First-principles data

- GeCl + Br channel of gas-phase GeClBr dissociation: ωB97M-V//ωB97X-D3(BJ) (remark: not checked against measurements) bond dissociation energy at 0 K 3.38 eV
- LaB2C2 in P4/mbm, r2SCAN structure: HSE06 + Boltzmann transport with a constant relaxation time (remark: the same calculation in r2SCAN missed its lab check on Hall coefficients for a constant mean free path) ordinary weak-field Hall coefficient at 295 K (negative if electron-like) (field along a) -2.48 ×10⁻¹⁰ m³/C, ordinary weak-field Hall coefficient at 295 K (negative if electron-like) (field along c) -3.32 ×10⁻¹⁰ m³/C, ordinary weak-field Hall coefficient at 295 K (negative if electron-like) (averaged over directions) -2.76 ×10⁻¹⁰ m³/C
- initially unpassivated copper (111) surface with nitrogen adsorbed to an areal density of 6.1 atoms/nm², cell area 0.66 nm²: rev-vdW-DF2//r2SCAN+rVV10 (remark: a rebuilt layer, which a real surface needn't reach; r2SCAN+rVV10 missed its lab check on level shifts) work function 5.04 eV, change in work function from the unmodified surface -0.02 eV
- added La atom in a-LaAlO$_3$, q = +3, average of the lowest-energy sites of the cells: r2SCAN (remark: this method missed its lab check; a learned potential made the glass) distance from La to its nearest atom 2.37 Å